compound; symmetry; system; experiment; functional; result
orthorhombic AlO6Y3; Cmc21; at T = 600 K; -; r²SCAN; "κph 2.9 W/mK; isotope-pure lattice thermal conductivity (LTC) 2.9 W/mK; lattice thermal conductivity of a polycrystal with 100 nm grains 2.4 W/mK; lattice thermal diffusivity (D_lat) 0.98 mm²/s; CV 2.94 MJ/(m³ K); Cv-weighted anharmonic phonon linewidth as % of frequency 3.9"
monoclinic In2Li2S6Si; Cc; at T = 300 K; -; r²SCAN; "κph 2.1 W/mK; isotope-pure lattice thermal conductivity (LTC) 2.1 W/mK; lattice thermal conductivity of a polycrystal with 100 nm grains 1.3 W/mK; lattice thermal diffusivity (D_lat) 1.3 mm²/s; CV 1.62 MJ/(m³ K); Cv-weighted anharmonic phonon linewidth as % of frequency 2.4"
orthorhombic GaLi3O5Si; Pna21; at T = 300 K; -; r²SCAN; "κph ∥ a 11 W/mK; b-axis lattice thermal conductivity 8.3 W/mK; c-axis lattice thermal conductivity 15 W/mK"
rhombohedral AgO6SbSr3; R-3c; at T = 600 K; -; r²SCAN; "κph 1.4 W/mK; isotope-pure lattice thermal conductivity (LTC) 1.4 W/mK; lattice thermal conductivity of a polycrystal with 100 nm grains 1.2 W/mK; lattice thermal diffusivity (D_lat) 0.51 mm²/s; CV 2.66 MJ/(m³ K); Cv-weighted anharmonic phonon linewidth as % of frequency 7.6"
triclinic F6FeMg; P-1; at T = 300 K; -; r2SCAN+U; "κph 4.5 W/mK; isotope-pure lattice thermal conductivity (LTC) 4.5 W/mK; lattice thermal conductivity of a polycrystal with 100 nm grains 3.8 W/mK; lattice thermal diffusivity (D_lat) 1.6 mm²/s; CV 2.84 MJ/(m³ K); Cv-weighted anharmonic phonon linewidth as % of frequency 3.9"
orthorhombic AlNaP2S6; Fdd2; at T = 300 K; -; r²SCAN; "κph ∥ a 1.2 W/mK; b-axis lattice thermal conductivity 2.0 W/mK; c-axis lattice thermal conductivity 2.4 W/mK"
orthorhombic vanadium(III) oxychloride (VOCl); Pmmn; at T = 300 K; -; r2SCAN+U+rVV10; "κph ∥ a 23 W/mK; b-axis lattice thermal conductivity 20 W/mK; c-axis lattice thermal conductivity 1.5 W/mK"
monoclinic P2Se6Sr2; P21/c; at T = 300 K; -; r2SCAN+rVV10; "κph ∥ a 1.3 W/mK; b-axis lattice thermal conductivity 1.2 W/mK; c-axis lattice thermal conductivity 1.6 W/mK"
rhombohedral lanthanum chromite (LaCrO3); R-3c; at T = 300 K; LaCrO3 (perovskite, Pnma): thermal conductivity 0.04 W/(cm K); r2SCAN+U; "κph ∥ a 3.3 W/mK; b-axis lattice thermal conductivity 3.3 W/mK; c-axis lattice thermal conductivity 4.8 W/mK"
TlPd3O4; Fm-3m; at 600 K; -; r²SCAN; "κph 5.2 W/mK; isotope-pure lattice thermal conductivity (LTC) 5.5 W/mK; lattice thermal conductivity of a polycrystal with 100 nm grains 4.3 W/mK; lattice thermal diffusivity (D_lat) 1.9 mm²/s; CV 2.77 MJ/(m³ K); Cv-weighted anharmonic phonon linewidth as % of frequency 2.6"
orthorhombic PSbSnZn; I212121; at T = 300 K; -; r2SCAN+rVV10; "κph 13 W/mK; isotope-pure lattice thermal conductivity (LTC) 13 W/mK; lattice thermal conductivity of a polycrystal with 100 nm grains 5.3 W/mK; lattice thermal diffusivity (D_lat) 8.7 mm²/s; CV 1.46 MJ/(m³ K); Cv-weighted anharmonic phonon linewidth as % of frequency 0.69"
rhombohedral Bi2S2Te; R3m; at T = 300 K; -; r2SCAN+rVV10; "κph 1.7 W/mK; isotope-pure lattice thermal conductivity (LTC) 1.7 W/mK; lattice thermal conductivity of a polycrystal with 100 nm grains 1.2 W/mK; lattice thermal diffusivity (D_lat) 1.2 mm²/s; CV 1.39 MJ/(m³ K); Cv-weighted anharmonic phonon linewidth as % of frequency 4.6"
InGeNbO6; P42nm; at 600 K; -; r²SCAN; "κph ∥ a 5.5 W/mK; b-axis lattice thermal conductivity 5.5 W/mK; c-axis lattice thermal conductivity 5.5 W/mK"
monoclinic ClCuSeTe; P21/c; at T = 300 K; -; r2SCAN+rVV10; "κph 1.3 W/mK; isotope-pure lattice thermal conductivity (LTC) 1.3 W/mK; lattice thermal conductivity of a polycrystal with 100 nm grains 0.94 W/mK; lattice thermal diffusivity (D_lat) 0.83 mm²/s; CV 1.59 MJ/(m³ K); Cv-weighted anharmonic phonon linewidth as % of frequency 2.9"
BiTaO4; Pnna; at 300 K; -; r²SCAN; "κph ∥ a 4.2 W/mK; b-axis lattice thermal conductivity 3.2 W/mK; c-axis lattice thermal conductivity 3.1 W/mK"
CuSeO3; P21/c; at 600 K; -; r2SCAN+rVV10; "κph 2.4 W/mK; isotope-pure lattice thermal conductivity (LTC) 2.4 W/mK; lattice thermal conductivity of a polycrystal with 100 nm grains 2.0 W/mK; lattice thermal diffusivity (D_lat) 0.83 mm²/s; CV 2.86 MJ/(m³ K); Cv-weighted anharmonic phonon linewidth as % of frequency 5.3"
G-La2Si2O7; P21/c; at 300 K; -; r²SCAN; "κph ∥ a 1.3 W/mK; b-axis lattice thermal conductivity 1.4 W/mK; c-axis lattice thermal conductivity 1.6 W/mK"
AgZn2BO4; I-42m; at 300 K; -; r²SCAN; "κph 6.6 W/mK; isotope-pure lattice thermal conductivity (LTC) 6.8 W/mK; lattice thermal conductivity of a polycrystal with 100 nm grains 4.4 W/mK; lattice thermal diffusivity (D_lat) 2.3 mm²/s; CV 2.87 MJ/(m³ K); Cv-weighted anharmonic phonon linewidth as % of frequency 2.0"
monoclinic MnO6Sr2Ta; P21/c; at T = 600 K; -; r2SCAN+U; "κph ∥ a 2.1 W/mK; b-axis lattice thermal conductivity 2.2 W/mK; c-axis lattice thermal conductivity 2.0 W/mK"
chalcopyrite lithium indium telluride; -; at T = 300 K; -; r2SCAN+rVV10; "κph 4.5 W/mK; isotope-pure lattice thermal conductivity (LTC) 4.5 W/mK; lattice thermal conductivity of a polycrystal with 100 nm grains 2.2 W/mK; lattice thermal diffusivity (D_lat) 3.7 mm²/s; CV 1.19 MJ/(m³ K); Cv-weighted anharmonic phonon linewidth as % of frequency 1.3"
cubic zinc aluminum selenide (ZnAl2Se4); Fd-3m; at T = 300 K; -; r²SCAN; "κph 8.2 W/mK; isotope-pure lattice thermal conductivity (LTC) 8.3 W/mK; lattice thermal conductivity of a polycrystal with 100 nm grains 4.4 W/mK; lattice thermal diffusivity (D_lat) 4.5 mm²/s; CV 1.81 MJ/(m³ K); Cv-weighted anharmonic phonon linewidth as % of frequency 1.9"
monoclinic hafnium tetrafluoride (HfF4); P21/c; at T = 300 K; -; r²SCAN; "κph ∥ a 5.4 W/mK; b-axis lattice thermal conductivity 5.2 W/mK; c-axis lattice thermal conductivity 4.0 W/mK"
LaY2In3Te6; C2/m; at 300 K; -; r2SCAN+rVV10; "κph ∥ a 1.1 W/mK; b-axis lattice thermal conductivity 1.1 W/mK; c-axis lattice thermal conductivity 0.85 W/mK"
rhombohedral Ba2O6SrTe; R-3; at T = 300 K; -; r²SCAN; "κph 0.87 W/mK; isotope-pure lattice thermal conductivity (LTC) 0.87 W/mK; lattice thermal conductivity of a polycrystal with 100 nm grains 0.86 W/mK; lattice thermal diffusivity (D_lat) 0.41 mm²/s; CV 2.12 MJ/(m³ K); Cv-weighted anharmonic phonon linewidth as % of frequency 6.9"